Calculated properties

With r2SCAN, we obtain for Zr_V in IrCr3V4 (P4/mmm, no. 123) (1-in-16 replacement) a substitution energy of 1.33 eV. With rVV10, we obtain for Ag3CuPt6Ti2 (Cm, no. 8) a density of states within about 0.4 eV of the Fermi level of 0.451 states/eV per atom. With r2SCAN, we obtain for the L21 AlAu2Sc(1 1 0) surface (9.2 Å slab) a surface energy of 1.20 J/m2. Calculations on neutral V_Cd in ordered Cd0.25Hg0.5Zn0.25Te (P-42m, no. 111) (32-atom supercell, elemental reference states) with r²SCAN+D3(BJ)-ATM (remark: doubtful) yield a formation energy of 2.16 eV. With r2SCAN, we obtain for AgCoZr4 (P4/mcc, no. 124) a theoretical band gap of 0.00 eV. With PBEsol, we obtain for Li substituting for Ag in AuAgIn4 (P4/mmm) (1 in 4) a substitution energy of -0.07 eV. With r2SCAN, we obtain for Cd4Mg2SSe5 (P1, no. 1) a transverse speed of sound in a polycrystal of 1.851 km/s and an elastic Debye temperature of 206.0 K. Calculations on Y_Ca in CaO2 (calcium peroxide) (C2/c, no. 15) (12.5% Y substitution) with SOGGA yield a net spin moment of the cell of 0.998 μB and a largest spin moment on one atom of 0.200 μB. Calculations on the SrLi2AsH(1 0 0) surface (Cmcm, no. 63) (8.4 Å slab) with HSE06 yield a surface energy of 0.68 J/m2. With r2SCAN, we obtain for In substituting for Au (next to 10 Ag and 2 Au) in Au3Ag7 (P-1) (1 in 9) a lattice constant a of 4.130 Å, a lattice constant b of 5.827 Å, a lattice constant c of 7.663 Å, a mean distance from the doped site to its 12 nearest neighbours of 2.933 Å and a change in volume per atom of 0.742 %. Calculations on the FeMnB2(0 1 0) surface (Amm2, no. 38) (4.3 Å slab) with HISS yield a work function of 4.13 eV. With HISS+SOC, we obtain for the (11-20) surface of Zr2ZnN (R-3m) (9.8 Å film) (remark: doubtful: it includes the strain energy of another functional's geometry) a surface energy of 2.02 J/m2.